Crystal  Symmetry  Case  Method  Remark  Result
4H-SiC  P63mc  vanadium (V, which isn't a vacancy) on Si's site next to interstitial H, 4H polytype, charge -2, spin 1, on the quasi-cubic site of Si, about Cs symmetry, nucleus: V with 1 H at 1.70 Å and 4 C at 2.05 to 2.10 Å, part of the defect and with the most spin  DD-PBE0 on HSE06 geometries  transition-metal guests' couplings missed their lab check; the orbital term is left out, and may be large  isotropic hyperfine constant a_iso of vanadium-51 -71.2 MHz; vanadium-51 axial hyperfine parameter b (with A∥ = a + 2b) 9.79 MHz
molecular O2 trapped interstitially in an amorphous In/Ga/Zn oxide, In:Ga:Zn = 3:1:1  -  at a void-edge site hosting molecular O2 (S = 1) at q = 0, neither O coordinated to a metal  DFT (r2SCAN)  a learned potential made the glass; not checked against measurements, and a related check on crystals missed; one site in one model; includes a lasting rearrangement of the glass  effective correlation energy U -0.11 eV